First-principles data

AlYCO (P6₃mc) by PET-MAD-S 1.6 (machine-learned potential) => single-crystal elastic constant C44 110.3 GPa, polycrystalline Poisson's ratio ν (Hill average) 0.230, aggregate compressional wave velocity VP 8.113 km/s, polycrystalline shear wave velocity 4.803 km/s, Debye temperature (elastic) 666.0 K